Computed values

crystal; system; theory; remark; log10 of the forward rate constant in s⁻¹ (200 °C); log10 of the forward rate constant in s⁻¹ (300 °C); log10 of the forward rate constant in s⁻¹ (400 °C); log10 of the backward rate constant in s⁻¹ (300 °C, per site at unit coverages); log10 of the reaction probability per collision from the gas (300 °C)
surface reaction EtCpH(ads) → EtCp(ads) + H(ads) on Ru(101̄1); EtCpH: 1-ethylcyclopentadiene; harmonic transition-state theory on rev-vdW-DF2; this method missed its lab check on barriers; 11.0; 11.5; 11.8; 4.7; 0.0